* zinc blende Ge0.5Si0.5, fluorine interstitial (F_i), ordered structure, -1 charge state: DFT (r2SCAN) distance from F to Ge (the 4th to 6th nearest Ge) 2.93 Å, stretching force constant between F and Ge (the 4th to 6th nearest Ge) 0.7 eV/Å²